Compound; Space group; System; Method; Remark; Result
hexagonal lanthanum(III) oxide; -; (Si_La + Ge_La) complex, charge -1, spin 1/2, about C1 symmetry, nucleus: O with 3 La at 2.24 to 2.32 Å, 3.15 Å from the atom with the most spin; PBEsol on HSE06 geometries; this charge is never the stable one; "¹⁷O isotropic hyperfine coupling constant -10.4 MHz; electron–nuclear dipolar coupling constant T for ¹⁷O (A∥ = A_iso + 2T) -2.11 MHz; ¹⁷O NQCC 1.08 MHz; spin-up minus spin-down electron count in the atom's Voronoi cell 0.024 electrons"
Pt2Si; I4/mmm; free-standing 0.7 nm thick (001) film, 5 atomic layers, both faces Si-terminated; PBEsol on rescaled r²SCAN geometries; this method missed its lab check on elements' work functions; work function 4.96 eV